First-principles data

With harmonic transition-state theory on rev-vdW-DF2, we obtain for the reaction CH3OH* → CH2OH* + H* on Ru(10-15) precovered with 1.2 chd per nm² (1.69 nm² cell, chd: 1,3-cyclohexadiene) (remark: this method missed its lab check on clean surfaces' barriers) a log10 of the forward rate constant in s⁻¹ (200 °C) of 8.4, a log10 of the forward rate constant in s⁻¹ (300 °C) of 9.0, a log10 of the forward rate constant in s⁻¹ (400 °C) of 9.4 and a log10 of the backward rate constant in s⁻¹ (300 °C, per site at unit coverages) of 5.7.
With PBEsol, we obtain for V_Pt-mediated Ni_Pt diffusion in fcc Pt (path: the lowest for long-range travel) (remark: a rival form or path lies close; this method missed its lab check) a migration volume (positive if pressure raises the barrier) of 1.9 Å³, a slope of the migration barrier with tensile biaxial strain in the (111) plane (minimum over orientations) of -54 meV/%, a slope of the migration barrier with tensile biaxial strain in the (111) plane (maximum over orientations) of -9 meV/%, a slope of the migration barrier with tensile strain under uniaxial stress along [100] (minimum over orientations) of -80 meV/% and a slope of the migration barrier with tensile strain under uniaxial stress along [100] (maximum over orientations) of 31 meV/%.
With HSE06, we obtain for a vanadium-on-lanthanum substitution in hexagonal La₂O₃ (space group No. 164) (charge 0, spin 1, about C3v symmetry, nucleus: O with 1 V at 1.97 Å and 3 La at 2.36 Å, 1.97 Å from the atom with the most spin) an isotropic ¹⁷O hyperfine coupling a of 0.78 MHz, an axial ¹⁷O hyperfine coupling b (A∥ = a + 2b) of 2.74 MHz, a quadrupole coupling eQVzz/h of ¹⁷O of -2.42 MHz, a field-gradient asymmetry η of 0.00, a net spin on the atom (in its Voronoi cell) of 0.050 electrons and a net p spin on the atom (in its PAW sphere) of 0.026 electrons.
Calculations on a GaS multilayer of 4 layers stacked AbbA-CaaC-AccA-CbbC (sites lettered from the bottom, anions in capitals) with optB86b-vdW (remark: not checked against measurements) yield a lattice constant (fixed at the lone layer's) of 3.592 Å, an electrostatic potential step (vacuum above minus below) of 0.0 mV and an out-of-plane 2D polarization (positive upward) of 0.000 pC/m.
Calculations on a surface O atom (bonded to Si, and to Hf of the adsorbate; 0.7 Å below the adsorbate-free surface's top heavy atom) beside reacted Hf(OiPr)4 (split into C9H21HfO3 (on O) and C3H7O (on Si)) on amorphous SiO2 with 4.1 OH per nm² (coverage 0.34 per nm²) with r2SCAN on r2SCAN+rVV10 geometries (remark: one small patch, and a learned potential made the glass; the surface is metastable, as it has a lower form; other products may be lower) yield a Bader charge of O (ground state) of -1.51 e and a Bader charge of O (with the core hole, counting its charge) of -0.85 e.
Calculations on Co_5/ZnO(101̄0) (wurtzite, bare surface) (lowest form found, unreacted with the surface) with r2SCAN+rVV10 (remark: this method missed its lab check; rests on an intact structure that is metastable against reacting with the surface) yield a binding energy per atom against isolated adatoms (positive if bound) of 0.79 eV, an energy to detach one atom as an isolated adatom of 1.16 eV, a binding energy per atom against free atoms (positive if bound) of 3.27 eV and an energy to split into adsorbed clusters of 3 and 2 atoms of 1.32 eV.
With r2SCAN, we obtain for a Zn atom (bonded to 4 O; 3.33 Å from the defect) at interstitial H (charge -1; as a hydroxyl; nearest metals Zn at 2.4 Å, Ga at 2.4 Å, Zn at 2.4 Å, Zn at 2.6 Å and Ga at 3.2 Å) in amorphous Ga-Zn oxide (Ga:Zn = 1:1) (remark: such values missed their lab check; a learned potential made the glass; metals trap two of the electrons; includes a lasting rearrangement of the glass; the sign means little, as η is near 1) a quadrupole coupling C_Q of ⁶⁷Zn of -22.5 MHz and a field-gradient asymmetry η of 0.94.
Calculations on the V_O-La_Al associate in corundum (Al₂O₃) (charge -1, spin 1/2, about C1 symmetry, nucleus: La with 9 O at 2.21 to 3.03 Å, part of the defect and with the most spin) with DD-PBE0 on HSE06 geometries yield a net spin on the atom (in its Voronoi cell) of 0.335 electrons.
With r2SCAN, we obtain for a Ga atom (neighbours O at 1.80, 1.82, 1.88 and 1.95 Å; nearest metal In at 2.98 Å; 2.46 Å from the defect) at interstitial H (charge +1; as a hydroxyl; nearest metals Ga at 2.5 Å, In at 2.6 Å, In at 2.7 Å, In at 2.8 Å and In at 2.8 Å) in non-crystalline In–Ga–Zn oxide with [In]:[Ga]:[Zn] = 3:2:1 (remark: not checked against measurements; a learned potential made the glass; without the cell's charged background, about 0.2 eV higher per unit of positive charge; with the core hole its sign may differ) an initial-state Ga 1s binding-energy shift (relative to its element's mean in the defect-free film) of 0.37 eV and an initial-state Ga 1s binding-energy shift (relative to the same atom without the defect) of 0.50 eV.
Calculations on an O vacancy near the interface of monoclinic HfO2(001) on amorphous SiO2 (6.0 Å into the amorphous SiO2 from interface 1, total charge 0, reaction: Si-Si + HCl → Si-Cl + H-Si) with HSE06 + transition-state theory with a kT/h prefactor (remark: one path at one site in one model; the reactants have a lower arrangement; not checked against measurements) yield a log10 of the zero-point-corrected forward rate per second (at 125 °C) of -3.2 and a log10 of the zero-point-corrected forward rate per second (at 400 °C) of 3.6.
Calculations on O bound to the Ta vacancy in TaB₂ (space group No. 191) (O next to 2 B, including the vacancy's formation, O taken from H2O with release of H2, removed Ta referred to the pure element) with PBEsol on rescaled r2SCAN geometries (remark: not checked against measurements; the real crystal is probably full of vacancies, unlike this ideal one) yield a solution energy (without zero-point energy) of 3.77 eV and a solution energy (with zero-point energy from r2SCAN) of 3.59 eV.
Calculations on an O atom (bonded to 2 Si at 1.60 to 1.64 Å with an angle of 142°; 2.7 Å from the defect's centre; 1.7 Å into the Si from the interface) at interstitial O (charge 0; 0.1 Å into the Si from the interface) in a stack of Si(001)–SiO₂ interface subjected to a biaxial compression of 1.5% with HSE06 (remark: one small model of the interface) yield an intrinsic-atomic-orbital (IAO) charge of O (ground state) of -0.93 e.
Calculations on InP (F-43m) with Hg on 3.12% of the In sites (6.1×10²⁰ cm⁻³) (periodic array of neutral dopants, at the undoped r2SCAN+rVV10 lattice, no spin-orbit coupling) with TASK on r2SCAN geometries (remark: not checked against measurements) yield a band velocity relative to the undoped band's (corrected for the array's band folding, at the Fermi surface) of 0.99, a spectral weight kept by the unfolded band (at the Fermi surface) of 85 %, a share of the band on Hg (at the Fermi surface) of 5.4 % and a share of the band on the replaced atom before doping (at the Fermi surface) of 0.8 %.
With RPBE, we obtain for ordered Ge-for-In substitution (1 per 8 In sites) in InP (space group No. 216) (neutral In7GeP8 cell of symmetry F-43m, in tension along [111], other stresses relaxed) (remark: not checked against measurements; earlier instabilities weren't tested) an ideal tensile strength (first peak of the true stress) of 8.68 GPa, an engineering tensile strain at the peak stress of 16.3 % and a change in the ideal tensile strength from the pure host's of -6.6 %.
With r2SCAN, we obtain for an O atom (bonded to 4 Zn; 3.09 Å from the defect) at interstitial H (charge +1; as a hydroxyl; nearest metals Zn at 2.4 Å, Zn at 2.5 Å, Zn at 2.5 Å, Zn at 2.6 Å and Zn at 2.6 Å) in a-GaZnO (Ga:Zn = 1:5) (remark: such values missed their lab check; a learned potential made the glass) a quadrupole coupling C_Q of ¹⁷O of 1.01 MHz and a field-gradient asymmetry η of 0.55.
With r2SCAN, we obtain for a Zn atom (bonded to 4 O; 3.43 Å from the defect) at an O vacancy (charge 0; the missing O was bonded to 3 Ga; nearest metals Ga at 1.4 Å, Ga at 1.7 Å, Ga at 2.4 Å, Zn at 3.4 Å and Zn at 3.7 Å) in a-GaZnO (Ga:Zn = 1:2) (remark: such values missed their lab check; a learned potential made the glass; includes a lasting rearrangement of the glass) a quadrupole coupling C_Q of ⁶⁷Zn of -17.4 MHz and a field-gradient asymmetry η of 0.40.
With PBEsol, we obtain for Sr-substituted polar orthorhombic Hf₀.₅Zr₀.₅O₂ with Sr on 3.12% of cation sites and 1.56% of the O sites vacant to compensate it (clamped to the polar phase's (001) plane at +3% biaxial strain, in its own lowest orientation, one quasi-random Zr16Hf15SrO63 cell) (remark: not checked against measurements) an energy relative to the polar Pca21 film of -23.9 meV per formula unit.
With ωB97X-D3(BJ), we obtain for the formation of ReF₅ and SiCl₃F from ReF₆ and SiCl₃ via gas-phase abstraction a reaction entropy at 298 K and 1 bar of 1.2 J/(mol K) and a zero-point contribution to the reaction enthalpy of 4.3 kJ/mol.
With RPBE at r2SCAN's lattice, we obtain for the C_O-C_O associate in ferroelectric orthorhombic HfO₂ (charge 0, at a 4-fold site of O, C1 symmetry, local vibrational mode: the highest of 2, mainly a stretch of C-C) (remark: its lab check passed, but had no case like this) a harmonic wavenumber of 1345 cm-1.
With transition-state theory on r2SCAN+rVV10 with RPBE's prefactor, we obtain for a single Pd adatom at a close-packed step of fcc Co(100) (remark: this method missed its lab check on barriers; the prefactor is assumed, and may be tenfold off) a rate per path of descending the step by exchange (25 °C) of 0.19 s⁻¹, a rate per path of descending the step by exchange (100 °C) of 80 s⁻¹, a rate per path of descending the step by exchange (250 °C) of 80000 s⁻¹ and a rate per path of descending the step by exchange (400 °C) of 3.7e+06 s⁻¹.
Calculations on the reaction O-TiI3* + H2O → O-TiI2(OH)* + HI (co-reactant's ligand exchange; following O-H* + TiI4 → O-TiI3* + HI; the grafted Ti is bonded to one O and one OH of the surface) on hydroxylated anatase TiO2(001), with 4.7 terminal OH per nm² (1.28 nm² cell) with r2SCAN+rVV10 (remark: this method missed its lab check on barriers; a higher saddle may lie on the way; the barrier may be largely the molecule's release from another site; the saddle covers only part of the step) yield an activation barrier (from the adsorbed state) of 1.00 eV, a transition-state energy (relative to the separated reactants) of -0.01 eV, a reverse barrier (from an intermediate) of 0.55 eV and an overall barrier (largest rise from any state to a later one, desorption included) of 1.00 eV.
With CCSD(T)//ωB97X-D3(BJ), we obtain for gaseous Co(SiCl3)(CO) (name: carbonyl(trichlorosilyl)cobalt) (remark: not checked against measurements) a vertical ionization energy of 9.22 eV and a vertical electron affinity of 1.93 eV.
With HSE06+rVV10 on r2SCAN+rVV10 geometries, we obtain for single Sc atom on freestanding monolayer 1H-WS₂ with one W and three adjacent S atoms removed from the upper face (where it lands from above, in a periodic sheet of 77 atoms) a highest filled level relative to the vacuum (on the atom's side) of -5.77 eV and a lowest empty level relative to the vacuum (on the atom's side) of -5.09 eV.
Calculations on the O_N-C_N associate in BN (space group No. 216) (charge +1, spin 1/2, about C1 symmetry, nucleus: B with 3 N at 1.56 to 1.59 Å and 1 C at 1.57 Å, 1.57 Å from the atom with the most spin) with HSE06 yield a quadrupole coupling eQVzz/h of ¹¹B of -1.15 MHz, a field-gradient asymmetry η of 0.29, a net spin on the atom (in its Voronoi cell) of 0.003 electrons, a net s spin on the atom (in its PAW sphere) of -0.002 electrons and a net p spin on the atom (in its PAW sphere) of -0.002 electrons.
With PBEsol on HSE06 geometries, we obtain for the N_O-Li_Ga associate in beta-Ga₂O₃ (space group No. 12) (charge +1, spin 1, on the Ga site with 4 O at a mean 1.84 Å and the O site with 3 Ga at a mean 1.91 Å, about C1 symmetry, nucleus: Ga with 5 O at 1.92 to 2.04 Å and 1 N at 2.20 Å, 2.2 Å from the atom with the most spin) a net spin on the atom (in its Voronoi cell) of 0.041 electrons.
Calculations on diffusion of the pair of substitutional Ti and a vacancy on Al sites along the Σ5 (210)[001] symmetric tilt grain boundary in L12 Al3Sc with RPBE (remark: not checked against measurements; not relaxed in its magnetic state) yield a migration barrier (along [001]) of 0.83 eV, a migration barrier (along [1-20]) of 1.23 eV, a migration barrier in the easiest direction minus the bulk's of -0.19 eV and a migration barrier in the easiest direction minus the bulk's, plus the segregation energy of -1.27 eV.
Calculations on N₂H₄ adsorbed on Mo(110) with a precoverage of 1.8 CH₂CHCHCH₂ nm⁻² (1.12 nm² cell) with optB88-vdW//rev-vdW-DF2 (remark: the same calculation in rev-vdW-DF2 missed its lab check on clean surfaces; the layer has a lower arrangement that the search missed) yield an adsorption energy (negative if bound) of -1.38 eV and a change in adsorption energy from the clean surface (positive if weaker) of 0.33 eV.
Calculations on an Si-for-Ga substitution at a Ga dangling bond with three N back-bonds near the interface of Si₃N₄ on polar Al₀.₂₅Ga₀.₇₅N surfaces (0.6 Å into the Al0.25Ga0.75N from interface 1, the metal face, (0001), of Al0.25Ga0.75N against Si3N4) with HSE06 (remark: one site in one model; the defect moves or rebonds away from this site; this method missed its lab check) yield a transition level above valence band of Al0.25Ga0.75N (+2/+1) of 2.37 eV.
Calculations on Taᵢ in α-Bi₂Te₃ (in the growth that favours it most, with chemical potentials relative to the elements of -0.38 eV for Ta) with r2SCAN+rVV10 with HSE06 band edges (remark: a lower state may be missing; an unsure finite-size correction; not checked against measurements) yield a formation energy with Fermi level at valence band top (charge +5) of 0.15 eV.
With r2SCAN+rVV10, we obtain for a normal Ga–O bond near the Al₂SiO₅/GaN interface on the (0001) face (0.1 Å into the amorphous Al2SiO5 from interface 1, the Ga face, (0001), of GaN against Al2SiO5, total charge 0, reaction: Ga-O + H2 → Ga-H + H-O) (remark: one path at one site in one model; not checked against measurements) an energy of the initial state relative to the neutral site alone and H2 in the gas of 0.76 eV and an energy of the transition state relative to the neutral site alone and H2 in the gas of 1.99 eV.
Calculations on Na_Mg in ordered Mg₀.₁₂₅Zn₀.₈₇₅Se (space group No. 216) (an ordered alloy) with HSE06 (remark: this charge state isn't settled) yield a distance from the Na atom to its nearest neighbour, Se (charge +1) of 2.55 Å and a displacement of the Na atom from the lattice site (charge +1) of 0.72 Å.
Calculations on the reaction Ir(hfac)(CO)2* → Ir(CO)2* + hfac* on Ir(111) precovered with 5.0 O per nm² (1.61 nm² cell, hfac: hexafluoroacetylacetonate) with optB88-vdW//rev-vdW-DF2 (remark: the same calculation in rev-vdW-DF2 missed its lab check on clean surfaces' barriers; the barrier may be far too high, as the path may not begin at the reactant's lowest pose; DFT didn't follow the whole path; the clean surface's value is doubtful) yield an energy of the transition state less that on the clean surface, both relative to the gas of 0.99 eV.